DFT results

* α-quartz SiO2(10-10) with 7.6 vicinal silanols per nm², etch step (*O)3Si(OH) + HCl(g) → (*O)3SiCl + H2O(g) (HCl replacing OH), 1.31 nm² supercell: HSE06-D3(BJ)//r2SCAN+rVV10 with a CCSD(T) cluster correction (remark: r2SCAN+rVV10 missed its lab check on barriers) activation barrier relative to the adsorbed reactants 1.58 eV, TS energy relative to isolated reactants 1.17 eV, reverse barrier from the adsorbed products 1.17 eV
* hydroxylated m-ZrO2(-111) surface (4.5 bridging OH/nm²), reaction O-H* + MoCp2H2 → O-MoH(C5H5)2* + H2 (MoCp2H2 = bis(cyclopentadienyl)dihydridomolybdenum), 1.33 nm² surface unit cell: optB88-vdW//r2SCAN+rVV10 (remark: r2SCAN+rVV10 missed its lab check on barriers; includes a rearrangement of the surface) activation energy from the adsorbed state 1.81 eV
* otherwise H-passivated 4H-SiC(000-1) surface with bilayer-high steps, reaction NH3(g) → NH2* + H* (dissociative adsorption; NH2 goes to the Si atom and H to the C atom) at an atom of a step's edge and a top atom bonded to it (bare Si and bare C), surface cell area 2.62 nm²: ωB97M-V//r2SCAN+rVV10 (remark: r2SCAN+rVV10 missed its lab check on barriers) activation barrier relative to the adsorbed state 0.66 eV, ETS relative to separated reactants -0.83 eV, Ea,rev 2.60 eV
* mono-H-terminated Si(111), one H per top-layer Si, etch step (*Si)SiH2F + HF(g) → *SiH + SiH2F2(g) (HF breaking the last Si-Si back bond), surface unit cell of 1.15 nm²: ωB97M-V//r2SCAN+rVV10 with a CCSD(T) cluster correction (remark: r2SCAN+rVV10 missed its lab check on barriers) activation barrier relative to the adsorbed state 1.73 eV, transition state energy with respect to the separated reactants 1.44 eV, reverse barrier from the adsorbed products 2.87 eV
* amorphous Ta2O5 surface with an OH density of 4.7 nm⁻², reaction C3H9Si* + H2 → C3H10Si + H* at a full inhibitor layer of (dimethylamino)trimethylsilane (bound by SiMe3(NMe2) + H* → SiC3H9* + C2H7N; 3.9 per nm²), 1.27 nm² surface unit cell: HSE06-D3(BJ)//r2SCAN+rVV10 (remark: r2SCAN+rVV10 missed its lab check on layers' densities and losses; one patch of a glass that a learned potential made; the slab has a lower form) activation energy from the adsorbed state 2.32 eV, ETS relative to the separated reactants 2.25 eV, adsorbed-product state energy with respect to the isolated reactants 0.85 eV, E(separated products) − E(separated reactants) 1.49 eV, net reaction energy with reactants and products at infinite separation and the surface annealed 1.31 eV, desorption energy of the gaseous by-product 0.64 eV
* glassy Hf2Si2O5N2, reaction Si-O + H2O → Si-OH + H-O of one molecule with one Si-O bond, at a representative 1.59 Å Si–O bond, attacked Si coordinated by 4 O, leaving O by 1 Si and 1 Hf, Si–O–Hf angle 129°: rev-vdW-DF2 on r2SCAN+rVV10 geometries (remark: barely checked against measurements; a learned potential made the glass; other bonds change too; probably about 0.2 eV too low, to judge by coupled cluster on molecules; the search is unsure in glasses with a metal; includes the molecule's move from another atom, where it may react more easily; the attacked bond doesn't fully break) ΔE‡ relative to the molecule's lowest minimum beside the bond 1.34 eV
* amorphous Si3N4 with 4.3 F and 4.3 NH per nm², etch step (*N)SiF3 + H(g) → *N• + SiHF3(g) (H• breaking the last Si-N back bond, from the Si side; once the site has reacted with 2 HF), at a site with one Si that starts bonded to F at 1.57, F at 1.58, F at 1.58 and N at 1.67 Å, whose 1.67 Å bond breaks, 1.16 nm² cell: HSE06-D3(BJ)//r2SCAN+rVV10 (remark: this method missed its lab check on barriers; its edge-sharing tetrahedra may be unusually reactive; no saddle was found; one patch of a glass that a learned potential made; one site of one small amorphous model; semilocal DFT tends to lower or remove radicals' barriers; the surface is metastable, as it has a lower form) activation barrier relative to the adsorbed reactants 1.33 eV, overall barrier height (greatest energy of any state above any preceding one, desorption steps included) 1.33 eV
* H-terminated Si0.5Ge0.5(001)-(2×1) apart from the reaction site, reaction SiH2Cl2(g) → SiH2Cl* + Cl* (dissociative adsorption) at the two atoms of one dimer (bare Si and bare Si), surface cell area 2.46 nm²: r2SCAN+rVV10 (remark: this method missed its lab check on barriers; one random arrangement of the alloy) activation barrier relative to the adsorbed state 0.11 eV, ETS relative to separated reactants -0.28 eV, Ea,rev 2.08 eV, overall energy barrier (largest rise from any state to a later one) 0.11 eV
* amorphous MoO3, OH coverage 4.1 nm⁻² (native MoOx model), reaction O-H* + Ru(dmpd)2 → O-Ru(dmpd)* + Hdmpd (Ru(dmpd)2 = bis(2,4-dimethylpentadienyl)ruthenium), 1.46 nm² surface unit cell: optB88-vdW//r2SCAN+rVV10 (remark: r2SCAN+rVV10 missed its lab check on barriers; a structure isn't fully relaxed; from a constrained structure, not a true saddle; includes a surface proton's move; its electronic state is in doubt; one patch of a glass that a learned potential made) activation energy from the adsorbed state 1.54 eV
* amorphous InGaZnO4 surface with an OH density of 6.9 nm⁻², reaction O-Mg(C5H5)* + H2O → O-Mg(OH)* + CpH (co-reactant's ligand exchange; following O-H* + MgCp2 → O-Mg(C5H5)* + CpH; the grafted Mg is bonded to one O and one OH of the surface), surface cell area 1.16 nm²: r2SCAN+rVV10 (remark: this method missed its lab check on barriers; one patch of a glass that a learned potential made) activation barrier relative to the adsorbed state 0.79 eV, ETS relative to separated reactants -0.32 eV, reverse barrier from the adsorbed products 0.23 eV, overall kinetic barrier for reaction and desorption (largest cumulative climb between any state and a later one) 1.42 eV
* amorphous Al2O3 surface with an OH density of 7.2 nm⁻², reaction O-H* + SiMe2(NMe2)2 → O-SiMe2(NMe2)* + HNMe2 (SiMe2(NMe2)2 = bis(dimethylamino)dimethylsilane), 1.11 nm² surface unit cell: HSE06-D3(BJ)//r2SCAN+rVV10 (remark: r2SCAN+rVV10 missed its lab check on barriers; a higher saddle may lie on the way; one patch of a glass that a learned potential made; the slab has a lower form) activation energy from the adsorbed state 0.98 eV, ETS relative to the separated reactants -0.42 eV
* clean TiN (100) facet, reaction [C6H3N3]H* + RuO4 → [C6H3N3]ORuO2(OH)* at a full inhibitor layer of benzotriazole (bound by benzotriazole → C6H4N3* + ½ H2; 5.0 per nm²), 1.78 nm² surface unit cell: optB88-vdW//r2SCAN+rVV10 (remark: not checked against measurements; from a constrained structure, not a true saddle; the adsorbed precursor is ionized, so this holds only at about one per cell; the true top may be higher) activation energy from the adsorbed state 0.70 eV
* fluorinated bixbyite In2O3(111), with 10.1 F per nm², etch step *InF4 + *O + HF(g) + HF(g) → *InF4-F + *O-H + HF(g) (HF splitting its H-F bond over InF4 and O, with a second HF as the proton's relay), 1.78 nm² cell: r2SCAN+rVV10 (remark: not checked against measurements; a barrierless path may exist; a higher saddle may lie on the way; other bonds change too; the saddle covers only a later part of the step; the saddle may be that of another motion; the surface has many forms, and lower ones may exist) activation barrier relative to the adsorbed state 0.65 eV, overall barrier height with desorption, max(Ej − Ei) for state j after state i 1.25 eV
* amorphous TiO2 surface with an OH density of 4.1 nm⁻², reaction O-H* + Ru(PhEt)(Et-chd) → O-Ru(PhEt)(Et-chd·H)* (Ru(PhEt)(Et-chd) = (1-ethyl-1,4-cyclohexadiene)(ethylbenzene)ruthenium), 1.46 nm² surface unit cell: optB88-vdW//r2SCAN+rVV10 (remark: r2SCAN+rVV10 missed its lab check on barriers; a higher saddle may lie on the way; a lower path may exist; crowded by its periodic images; one patch of a glass that a learned potential made; the saddle covers only part of the step) activation energy from the adsorbed state 0.67 eV
* clean W(110), reaction C6H18NSi2* + H2O → SiMe3(NHSiMe3) + OH* at a full inhibitor layer of hexamethyldisilazane (bound by SiMe3(NHSiMe3) → Si2C6H18N* + ½ H2; 2.0 per nm²), 1.48 nm² surface unit cell: optB88-vdW//r2SCAN+rVV10 (remark: r2SCAN+rVV10 missed its lab check on layers' densities and losses; a higher saddle may lie on the way; includes a rearrangement of the surface; some of the layer's molecules broke further as it was packed) activation energy from the adsorbed state 0.67 eV
* amorphous Si2N2O substrate exposing 1.7 NH2, 3.4 OH and 3.4 NH sites per square nanometer, reaction N-H* + RuO4 → N-RuO3(OH)*, 1.18 nm² surface unit cell: HSE06-D3(BJ)//r2SCAN+rVV10 (remark: r2SCAN+rVV10 missed its lab check on barriers; an electron probably moves on adsorption; its edge-sharing tetrahedra may be unusually reactive; one patch of a glass that a learned potential made; the slab has a lower form) activation energy from the adsorbed state 1.52 eV